Calculated properties

compound & symmetry & method & remark & highest zone-center phonon frequency [cm-1] \\
\hline
TiCuAl$_2$ & I$\bar{4}$m2, no. 119 & PET-OMat-S (machine-learned potential) & without LO-TO splitting & 353 \\